Task: estimate the DD-PBE0 on HSE06 geometries result for Rh_Zn in zinc oxide (charge +2, spin 1/2, about Cs symmetry, nucleus: Zn with 4 O at 1.94 to 2.06 Å, 3.42 Å from the atom with the most spin, mean of 2 alike).
Answer: CQ(⁶⁷Zn) 22.0 MHz and integrated spin magnetization in the atom's Voronoi volume 0.004 electrons